Calculated properties

C₅FeO₅ (C2/c, monoclinic), +2.4% biaxial strain in the (100) plane; HSE06+D3 (remark: doubtful); harmonic average of the effective mass of holes over crystal directions 7.192 m_e
MgIn₂SiN₄ (I4̄2m, tetragonal); LAK; harmonic average of the effective mass of holes over crystal directions 1.110 m_e
Na₄ZnSb₂ (R3̄m, rhombohedral); r²SCAN; CBM effective mass 0.19 m_e
ZrNbFe₃Co (R3m, rhombohedral); PET-OMat-S (machine-learned potential); atomic volume 13.7 A^3/atom